| formula | symmetry | functional | magnetic moment per atom [μ_B/atom] |
|---|---|---|---|
| LiCuMnS2 | Pccm | r2SCAN meta-GGA | 0.00 |
| RbAu4Pb | F-43m | r2SCAN meta-GGA | 0.00 |
| ZnCo2O4 | I-4 | r2SCAN+U | 0.00 |
| diaspore-type Fe(OH)F | - | r2SCAN+U | 0.00 |